Simulation summary

With r²SCAN+rVV10, we obtain for the band of the O-H stretch of hydrogen-bonded OH bonded to Si (the higher in wavenumber of 2 such; one mode per cell) at the reacting site after the step O-Ru(EtCp)* + N2H4 → O-Ru(NHNH2)* + EtCpH (earlier: Ru(EtCp)(dmpd) binds at O-H and loses dmpd as Hdmpd; dmpd = 2,4-dimethylpentadienyl) on (101) surface of α-cristobalite SiO2 with 4.9 Q³ silanols/nm² (A_cell = 1.6 nm²) (remark: such values missed their lab check in r2SCAN+rVV10; the product may have lower forms) a harmonic vibrational wavenumber ν̃ of 3518 cm⁻¹ and a harmonic freq. (deuterated, H → D) of 2564 cm⁻¹.